r²SCAN gives PtRu2GaAl2 in Cmmm (at 7.5 GPa) a total DOS at the Fermi energy of 0.195 states/eV per atom.

r²SCAN gives MoP in P63/mmc (+1.5% uniaxial strain along [1-100]) (remark: doubtful) a total DOS at the Fermi energy of 0.445 states/eV per atom.

RPBE predicts that LaAgO2 in P-6m2, #187 has a total DOS at the Fermi energy of 0.024 states/eV per atom.

GGA-PBE predicts that B2NSb in P3m1 (-1% biaxial strain in the (0001) plane) has a total DOS at the Fermi energy of 0.226 states/eV per atom, a ΔE vs. the undeformed cell of 1.867 meV atom⁻¹ and an average in-plane stress (σxx + σyy)/2 (tensile > 0) of -2.323 GPa.